Computed values

crystal & space group & functional & ΔH_f [eV per atom] \\
\hline
hexagonal NaK2Sb & P6_3mc, no. 186 & PET-OMAD-S (machine-learned potential) & -0.4 \\